Compound, System, Theory, Result
second transition state in the aqueous cleavage of the Si-O bond of Si(OH)3-OSi(CH3)3 (a cluster model of a silylated oxide or low-k film) by water, "3 further explicit waters, in pure water, associative path; at this point: H transfer", ωB97M-V/SMD//B3LYP-D4, Si-O Wiberg bond order (bond to the leaving group) 0.48; intrinsic atomic orbital charge on the central Si 1.86 e; intrinsic atomic orbital charge on the leaving O -0.92 e
SiF3-OSi(OH)3 SiO2 cluster at the third intermediate of aqueous F⁻ cleavage of its Si-O bond, "4 further explicit waters, etchant at 1 mol/L, associative path; at this point: adduct", ωB97M-V/SMD//B3LYP-D4, Si-O Wiberg bond order (bond to the leaving group) 0.48; intrinsic atomic orbital charge on the central Si 1.95 e; intrinsic atomic orbital charge on the leaving O -1.00 e
the first transition state in the aqueous cleavage of the Si-O bond of Si(OSiH3)F2-OSiH3 (a cluster model of SiO2) by water, "4 further explicit waters, in pure water, associative path; at this point: Si-O forms", ωB97M-V/SMD//B3LYP-D4, Si-O Wiberg bond order (bond to the leaving group) 0.76; intrinsic atomic orbital charge on the central Si 2.01 e; intrinsic atomic orbital charge on the leaving O -1.01 e; Si-O Wiberg bond order (forming bond) 0.20
first intermediate in the aqueous cleavage of the Si-O bond of Si(OH)3-OH by H3PO4, "4 further explicit waters, etchant at 1 mol/L, associative path; at this point: adduct", ωB97M-V/SMD//B3LYP-D4, Si-O Wiberg bond order (bond to the leaving group) 0.73; intrinsic atomic orbital charge on the central Si 1.89 e; intrinsic atomic orbital charge on the leaving O -0.92 e
second transition state in the aqueous cleavage of the Si-O bond of SiF3-OSiH3 (a cluster model of SiO2) by NH2OH (by its O), "3 further explicit waters, etchant at 1 mol/L, associative path; at this point: H transfer", ωB97M-V/SMD//B3LYP-D4, Si-O Wiberg bond order (bond to the leaving group) 0.70; intrinsic atomic orbital charge on the central Si 2.02 e; intrinsic atomic orbital charge on the leaving O -1.03 e
the third intermediate in the aqueous cleavage of the Si-O bond of SiF3-OHf(OH)3 (a cluster model of a silicate of Hf) by water, "3 further explicit waters, in pure water, associative path; at this point: adduct", ωB97M-V/SMD//B3LYP-D4, Si-O Wiberg bond order (bond to the leaving group) 0.48; intrinsic atomic orbital charge on the central Si 1.96 e; intrinsic atomic orbital charge on the leaving O -0.83 e
second transition state in the aqueous cleavage of the Si-O bond of Si(OSiH3)(CH3)2-OSiH3 (a cluster model of a low-k organosilicate) by H3PO4 with H3O⁺, "3 further explicit waters, etchant at 1 mol/L, its parts already together, associative path; at this point: Si-O breaks and H transfer", ωB97M-V/SMD//B3LYP-D4, Si-O Wiberg bond order (bond to the leaving group) 0.21; intrinsic atomic orbital charge on the central Si 1.66 e; intrinsic atomic orbital charge on the leaving O -0.86 e
the first transition state in the aqueous cleavage of the Si-O bond of SiF3-OSi(OH)3 (a cluster model of SiO2) by H3PO4, "4 further explicit waters, etchant at 1 mol/L, associative path; at this point: Si-O forms", ωB97M-V/SMD//B3LYP-D4, Si-O Wiberg bond order (bond to the leaving group) 0.74; intrinsic atomic orbital charge on the central Si 2.08 e; intrinsic atomic orbital charge on the leaving O -1.02 e; Si-O Wiberg bond order (forming bond) 0.23